{"formula": "Ag2 O5 Sr3", "sg": "Immm", "xc": "Boltzmann equation in r²SCAN", "relative coherence contribution to the lattice thermal conductivity at room temperature (BTE, r2SCAN) [%]": 11.69, "average relative linewidth ⟨Γ/ω⟩ at room temperature from the r2SCAN phonon Boltzmann equation [%]": 5.04}
{"formula": "Zr2AlN MAX phase", "xc": "r2SCAN meta-GGA", "intrinsic (phonon-limited) resistivity along the easy transport direction at room temperature [micro-ohm cm]": 22.50}
{"formula": "Cr1 W7", "sg": "R-3m", "xc": "r2SCAN meta-GGA", "D_calc [g/cm^3]": 18.02, "formation energy ΔEcp relative to the most competing phases [meV atom⁻¹]": 74, "E_coh [eV/atom]": 7.33, "density of states at the Fermi level [per eV per atom]": 0.42}
{"formula": "MgBe2Se3", "sg": "Cmc21", "xc": "an optimally tuned hybrid (PBE-based)", "tuned percentage of short-range HF exchange [%]": 41.9, "spread Ω of the Wannier function used in the optimal tuning [Å²]": 2.19}
{"formula": "Ni1 O4 S1", "sg": "Cmcm", "xc": "r²SCAN, with a whole hole", "full-core-hole (FCH) O 1s photoabsorption cross section at the lowest-energy peak [Mb]": 2.002, "position of the lowest-energy peak in the oxygen K-edge X-ray absorption spectrum calculated with a full 1s core hole [eV]": 536.31, "first-inflection energy of the oxygen K absorption edge with a full 1s core hole [eV]": 534.6, "energy of the strongest O K-edge peak (full core hole) [eV]": 536.3}
{"formula": "Bi3 La4 Se1", "sg": "P2/c", "xc": "Meep, on r²SCAN+rVV10", "WGP ER (λ = 193 nm) [dB]": 18.1, "optical transmission through the wire-grid polarizer (WGP) at 193 nm [%]": 31}
{"formula": "Ga1 O4 Sb1", "sg": "Cmmm", "xc": "r²SCAN+U", "D_calc [g/cm^3]": 6.56, "formation energy ΔEcp relative to the most competing phases [meV atom⁻¹]": -99, "experiment": "Ga1 O4 Sb1 (tetragonal, P42/mnm): density = 6.54 g/cm³ (powder, experimental density)"}
{"formula": "Cs1 F1 O2 S1", "sg": "Pnma", "xc": "r²SCAN's bands fitted to HSE06's (with spin-orbit coupling)", "Eg used (HSE06+SOC) [eV]": 6.48}